Calculated properties

- ordered ZrSnS₂Se₀.₅Te₁.₅ (Cm), 1 + 1 superlattice: GGA-PBEsol avg. distance from Sn to its 6 NNs 2.841 Å, avg. distance from Zr to its 6 NNs 2.661 Å